Calculated properties

gaseous ReCl3⁻, sextet, anion of: rhenium trichloride by ωB97X-D3(BJ) (remark: a ground state's spin is unsure; the ion may have a lower form) -> smallest rhenium–chlorine internuclear separation (central atom to ligand) 2.353 angstrom, longest Re–Cl distance from the central atom to a ligand 2.466 angstrom, Cl-Re-Cl bond angle (min.) 101 °, maximum Cl-Re-Cl angle 157 °
gaseous ReCl3, name: rhenium trichloride by ωB97X-D3(BJ) -> smallest rhenium–chlorine internuclear separation (central atom to ligand) 2.246 angstrom, longest Re–Cl distance from the central atom to a ligand 2.255 angstrom, Cl-Re-Cl bond angle (min.) 95 °, maximum Cl-Re-Cl angle 132 °